Calculated properties

DD-RSH-CAM run on stibnite Sb2S3 (Pnma), interstitial Li finished: d_min(Li–S), q = +1 = 2.35 Å